DFT results

r2SCAN+rVV10 predicts that a rock-salt SrO supercell with 1 of its 16 Sr atoms replaced by Ba (stress-free, space group Im-3m) (remark: not checked against measurements) has a Ba effective coordination number of 6, a maximum Ba displacement from the ideal position of 0.00 angstrom and a maximum O displacement from the ideal position of 0.08 angstrom.
r2SCAN+rVV10 gives polar orthorhombic (Pca21) HfO2 with Ba on 3.12% of the cation sites and Mo on 3.12% of the cation sites (σ = 0, single SQS configuration, Hf30BaMoO64) an effective coordination number of barium of 6.9, an average first-shell bond length of Ba of 2.481 angstrom, an effective coordination number of hafnium of 6.6, an average first-shell bond length of Hf of 2.130 angstrom, an effective coordination number of molybdenum of 6.0 and an average first-shell bond length of Mo of 1.962 angstrom.